Calculated properties

monolayer H-WTe2 on a polar monolayer of CuInP2S6 (√3×√3 on 1×1 cells, rotated by 30°, the polar layer strained to fit, the polar layer's dipole towards H-WTe2, which lies on its side with the Cu) was studied in HSE06 on r²SCAN+rVV10 geometries (remark: not checked against measurements), where its valence band offset (H-WTe2's edge minus the polar layer's) equals 1.476 eV, its valence band edge of H-WTe2 relative to the vacuum below the polar layer equals -5.642 eV, its conduction band offset (H-WTe2's edge minus the polar layer's) equals 0.081 eV and its conduction band edge of H-WTe2 relative to the vacuum below the polar layer equals -4.145 eV.